* amorphous SiO2 with 4.1 OH per nm², 1,2,4-triazole adsorbed, 1.45 nm² cell: r2SCAN+rVV10 (remark: one patch of a glass that a learned potential made; the slab has a lower form) change in the cell's dipole moment on adsorption (positive if its positive end points outward) 0.12 e Å, zero-point correction to the adsorption energy 0.06 eV, harmonic entropy of adsorption (250 °C, 1 bar) -174 J/(mol K)